First-principles data

Crystal	Symmetry	Theory	Energy above the convex hull [meV atom⁻¹]	Cohesive energy per atom [eV per atom]	Crystallographic density D_x [g/cm3]
Ba5Ru2O10	C2221	r²SCAN	0.0	5.37	6.29